dissociation of adsorbed HCOOH into adsorbed HCOO and H on Ir(211) by rev-vdW-DF2 (remark: this method missed its lab check) → activation barrier from the adsorbed reactant 0.24 eV, energy of the transition state relative to the gas-phase reactant -0.87 eV
surface reaction Ir(CH₃CH(CH₂)CH₃)F₅(ads) → IrF₅(ads) + CH₃CH(CH₂)CH₃(ads) on IrAl(110) with mixed Al/Ir termination by rev-vdW-DF2 (remark: this method missed its lab check; a bond is so stretched that an adsorbate may be little more than its pieces; the barrier may be far too high, as the path may not begin at the reactant's lowest pose; only an estimate, as no saddle converged) → activation barrier from the adsorbed reactant 0.60 eV
the reaction MoN(CO)2* → Mo(CO)2* + N* on Mo(110) by rev-vdW-DF2 (remark: this method missed its lab check) → activation barrier from the adsorbed reactant 0.75 eV
reaction Ru(tmm)* → Ru* + tmm* on Ru(10-15), tmm: trimethylenemethane by optB88-vdW//rev-vdW-DF2 (remark: the same calculation in rev-vdW-DF2 missed its lab check; the saddle is mainly another motion than the bond's breaking) → activation barrier from the adsorbed reactant 0.40 eV
reaction cyclo[CH2CH2CH2CHCHCH]* → chd* + H* on Si-terminated C49-TiSi2(021) (axes a < c < b), chd: 1,3-cyclohexadiene by optB88-vdW//rev-vdW-DF2 (remark: the same calculation in rev-vdW-DF2 missed its lab check; the surface itself rearranges) → activation barrier from the adsorbed reactant 1.13 eV
dissociation of adsorbed SiBr₂N(CH₃)₂ into adsorbed N(CH₃)₂ and SiBr₂ on the Si-terminated (112) surface of tetragonal WSi₂ by RPBE//rev-vdW-DF2 → activation barrier from the adsorbed reactant 0.11 eV
decomposition of surface-bound H₂ to 2 surface-bound hydrogen atoms on Rh(111) already carrying 7.9 O per nm², 1.01 nm² cell by RPBE//rev-vdW-DF2 (remark: the layer rearranges into a higher form than its reference, and a lower one may exist; the search may have missed a lower arrangement of the layer; getting through the layer probably has a higher barrier) → activation barrier from the adsorbed reactant 0.45 eV, reverse activation barrier from the separately adsorbed products 0.53 eV, energy of the transition state relative to the gas-phase reactant 0.47 eV
reaction Ni(CH3C(CH2)CH3)(tmeda)Cl* → Ni(tmeda)Cl* + CH3C(CH2)CH3* on Al/Ni-terminated NiAl(110), tmeda: tetramethylethylenediamine by rev-vdW-DF2 (remark: this method missed its lab check; further bonds break past the saddle) → activation barrier from the adsorbed reactant 0.63 eV
Al(CH₃)Br₂* → Al(CH₃)Br* + Br* on Al/Sc-terminated Al₃Sc(111) by RPBE//rev-vdW-DF2 → activation barrier from the adsorbed reactant 0.10 eV, energy of the transition state relative to the gas-phase reactant -0.83 eV
the reaction SiFI* → SiF* + I* on Si-terminated NbSi2(10-12) by optB88-vdW//rev-vdW-DF2 (remark: the same calculation in rev-vdW-DF2 missed its lab check) → activation barrier from the adsorbed reactant 0.09 eV
the reaction CH3C(CH2)NH2* → CH3C(CH2)NH* + H* on Si-terminated NiSi2(111) by RPBE//rev-vdW-DF2 → activation barrier from the adsorbed reactant 0.62 eV, energy of the transition state relative to the gas-phase reactant 0.27 eV
dissociation of adsorbed WO₂Br₂ into adsorbed WO₂Br and Br on W(110) by RPBE//rev-vdW-DF2 (remark: a bond is so stretched that an adsorbate may be little more than its pieces) → activation barrier from the adsorbed reactant 0.32 eV
the reaction HCO* → CH* + O* on Si-terminated tetragonal MoSi2(112) by optB88-vdW//rev-vdW-DF2 (remark: the same calculation in rev-vdW-DF2 missed its lab check) → activation barrier from the adsorbed reactant 0.80 eV
elementary step PO(ads) → O(ads) + P(ads) on the Si-terminated (011) surface of MnP-type RhSi (axes b < a < c) by optB88-vdW//rev-vdW-DF2 (remark: the same calculation in rev-vdW-DF2 missed its lab check) → activation barrier from the adsorbed reactant 1.07 eV
elementary step chain-C6* → 2 CCC* on CoSi₂(111) (Si termination), chain-C6: a chain of bare carbon atoms by RPBE//rev-vdW-DF2 (remark: the surface itself rearranges; a much lower path may exist) → activation barrier from the adsorbed reactant 2.10 eV
dissociation of adsorbed NH₂NH to adsorbed NH₂ and NH on N-terminated ε-TaN(101̄1) by r2SCAN+rVV10//rev-vdW-DF2 (remark: the same calculation in rev-vdW-DF2 missed its lab check) → activation barrier from the adsorbed reactant 0.36 eV
CHNH(ads) → CH(ads) + NH(ads) on Al₃Ta(110) with Al termination by rev-vdW-DF2 (remark: this method missed its lab check) → activation barrier from the adsorbed reactant 0.80 eV
elementary step SiHCl₂* → SiHCl* + Cl* on the Si-terminated (011) surface of IrSi (axes b < a < c) by optB88-vdW//rev-vdW-DF2 (remark: the same calculation in rev-vdW-DF2 missed its lab check) → activation barrier from the adsorbed reactant 0.06 eV
reaction CH₂CHCH* → C₂H₂* + CH₂* on Ni-terminated δ-Ni₂Si(100) (axes b < a < c) by r2SCAN+rVV10//rev-vdW-DF2 (remark: the same calculation in rev-vdW-DF2 missed its lab check; the surface itself rearranges) → activation barrier from the adsorbed reactant 1.15 eV
reaction NH* → H* + N* on Mo/N-terminated β-Mo2N(001) by RPBE//rev-vdW-DF2 → activation barrier from the adsorbed reactant 1.11 eV
the reaction CH3C(O)CHC(CH2)O* → CH2C(O)CHC(CH2)O* + H* on Ni/Si-terminated NiSi(010) (axes b < a < c) by RPBE//rev-vdW-DF2 → activation barrier from the adsorbed reactant 1.10 eV
CCC* dissociation into C2* and C* on the Al-terminated Al₃Ti(110) surface by rev-vdW-DF2 (remark: this method missed its lab check; the surface itself rearranges; the barrier may be too low, as DFT didn't follow the whole path) → activation barrier from the adsorbed reactant 2.37 eV
CH₃C(CH₂)NCCHN* → CH₃C(CH)NCCHN* + H* on Al/Co-terminated CoAl(110) by r2SCAN+rVV10//rev-vdW-DF2 (remark: the same calculation in rev-vdW-DF2 missed its lab check; the slab's lower magnetic state isn't used) → activation barrier from the adsorbed reactant 0.24 eV
CH₃N(CH₃)NH* dissociation into N(CH₃)₂* and NH* on the N/Ti-terminated TiN(100) surface by optB88-vdW//rev-vdW-DF2 (remark: the same calculation in rev-vdW-DF2 missed its lab check) → activation barrier from the adsorbed reactant 0.87 eV